Within r²SCAN molecular dynamics, one impact of a neutral 25 eV Ar atom on hydroxylated monoclinic HfO2(-111) with 2.3 singly coordinated and 2.3 bridging OH per nm², after OH-for-Cl exchange at 4.6 per nm² (incident along the normal, aimed at a point 0.1 Å from the highest Hf atom, on a line that passes 1.97 Å from Cl 1.2 Å above the top and 0.10 Å from Hf 0.3 Å below the top, slab at 0 K) (remark: one trajectory, not a mean) is found to have a maximum depth d_max of Ar below the topmost host atom (negative above it) of -1.22 Å, a distance of closest approach between the projectile and any Cl atom of 2.19 Å, a distance of closest approach between the projectile and any Hf atom of 1.61 Å and a distance of closest approach between the projectile and any O atom of 2.28 Å.